Cr9LiSi17 [C2] / r2SCAN+rVV10 / largest on-site spin moment 0.703 Bohr magnetons